compound	symmetry	system	measured	method	remark	result
CuP10	P-1, No. 2	(-111) surface, outermost layer P, subsurface 2 Cu, from the bulk band edges	-	r²SCAN+rVV10	-	ionization energy 5.04 eV
ordered TiSe1.5S0.5	P-3m1, No. 164	-	-	r²SCAN+rVV10	-	exfoliation energy 21.4 meV/Å²; exfoliation energy 76 meV/atom; layer work function 5.56 eV; layer thickness between outermost nuclei 3.09 Å; layer strain when freed 0.0 %
FeRuO4	P21/c, No. 14	(001) surface, outermost layer 2 O, subsurface FeRu, from the bulk band edges	-	HSE06	-	electron affinity 5.55 eV
ordered Mg0.25Zn0.75Se	I-42m, No. 121	N_Se, Δμ at the growth limit of lowest defect ΔH_f	-	r²SCAN with HSE06 band edges	further charges may be stable	formation energy with Fermi level in mid gap 1.76 eV
ordered InAs0.5P0.5	I-42d, No. 122	(001) surface, outermost layer a half-occupied layer of In, subsurface AsP, from the bulk band edges	-	HSE06	-	electron affinity 4.07 eV
hexagonal BaTiO3	P63/mmc	interstitial Ba	-	r²SCAN with HSE06 band edges	The perfect crystal gains by a distortion that a defect or a carrier set off in another calculation, so it is probably unstable at 0 K, and these numbers are for the undistorted form	emission width at 300 K (hole capture at charge +1) 0.63 eV
K3DyAs2S8	C2/c, No. 15	(11-1) surface, outermost layer a half-occupied layer of K, subsurface a half-occupied layer of K, a half-occupied layer of K and S, from the bulk band edges	-	r²SCAN+rVV10	4f levels left out	electron affinity 2.38 eV
C13H13AgN4O3S	P-1	(10-1) surface, ending in 2 H over C2H and C3H, from the bulk band edges	-	HSE06	-	electron affinity 2.86 eV
WMo3Se8	P-6m2	(0001) surface, ending in Se over Mo, Se, Se, Mo, Se, Se and Mo, from the bulk band edges	-	HSE06	-	ionization energy 5.31 eV
CdSiAsP	Cc, No. 9	v_Cd	-	r²SCAN with HSE06 band edges	-	unpaired electrons (charge +2) 0.00; unpaired electrons (charge 0) 0.00; unpaired electrons (charge -1) 1; unpaired electrons (charge -2) 0.00
WOF4	I4, No. 79	N_O	-	HSE06	further charges may be stable	transition level above valence band (+3/+1) 1.89 eV; transition level below conduction band (+3/+1) 4.39 eV; transition level above valence band (+1/0) 2.27 eV; transition level below conduction band (+1/0) 4.01 eV; transition level above valence band (0/-1) 3.27 eV; transition level below conduction band (0/-1) 3.01 eV
In(SeO3)(OH)	P-1	interstitial O	-	HSE06	further charges may be stable	transition level above valence band (0/-2) 3.64 eV; transition level below conduction band (0/-2) 1.52 eV
TaON	C2/m	(110) surface, ending in O over N	-	r2SCAN	-	filled surface states above valence top 0.23 eV; tensile surface stress averaged over directions 3.0 N/m
CaRh2B2	Fddd, No. 70	(010) surface, outermost layer B, subsurface CaRh2	-	r2SCAN	-	outer atoms move out from slab middle (B) -0.26 Å
ordered Na5.5Li2.5Ba7N3	F-43m, No. 216	(111) surface, outermost layer 3 Na, subsurface 3 Li and, on the other side, outermost layer Na, subsurface 3 Na	-	r2SCAN	-	mean surface energy 0.21 J/m²; mean tensile surface stress averaged over directions 0.3 N/m
β-GaS	P63/mmc, No. 194	F_S	-	r²SCAN+rVV10 with HSE06 band edges	-	zero phonon line (hole capture at charge 0) 1.21 eV; relaxation energy (hole capture at charge 0) 0.60 eV; mean phonon energy (hole capture at charge 0) 24 meV; lower bound on the Huang Rhys factor (hole capture at charge 0) 24.6; classical barrier to nonradiative capture (hole capture at charge 0) 0.16 eV; emission peak if radiative (hole capture at charge 0) 0.62 eV
PaICl	C2/m, No. 12	-	-	r²SCAN+rVV10	-	sizes of spin moments (with spin-orbit coupling, Pa) 0.84 μB
V6CoGa	Pm-3	(100) surface, ending in half a plane of V over V2Co and, on the other side, ending in half a plane of V over V2Ga	-	r2SCAN	-	mean surface energy 2.77 J/m²; mean tensile surface stress averaged over directions 2.7 N/m
tausonite (SrTiO3)	-	(210) surface, outermost layer a half-occupied layer of SrO, subsurface TiO2, from the bulk band edges	SrTiO3 (Pm-3m): electron affinity 3.9 eV	HSE06	-	electron affinity 3.23 eV
beta-Ca3Al2N4	-	Al_i	-	r²SCAN with HSE06 band edges	-	unpaired electrons (charge +3) 0.00; unpaired electrons (charge +1) 0.00; unpaired electrons (charge 0) 1; unpaired electrons (charge -1) 0.00
wurtzite GaN	P63mc, No. 186	Ga_N	-	HSE06	further charges may be stable	zero phonon line (electron capture at charge +2) 1.87 eV; relaxation energy (electron capture at charge +2) 1.06 eV; mean phonon energy (electron capture at charge +2) 39 meV; lower bound on the Huang Rhys factor (electron capture at charge +2) 27.3; classical barrier to nonradiative capture (electron capture at charge +2) 0.16 eV; emission peak if radiative (electron capture at charge +2) 0.81 eV
Cu2CdSiTeSe3	Cm, No. 8	v_Cu	-	HSE06	-	transition level above valence band (0/-1) 0.06 eV; transition level below conduction band (0/-1) 1.32 eV
CaAgGe2O6	C2/c, No. 15	(010) surface, outermost layer 2 O, subsurface Ag, from the bulk band edges	-	HSE06	-	ionization energy 7.49 eV
AgB3O5	Pna21, No. 33	(100) surface, outermost layer O, subsurface O and B	-	r2SCAN	-	surface energy 1.18 J/m2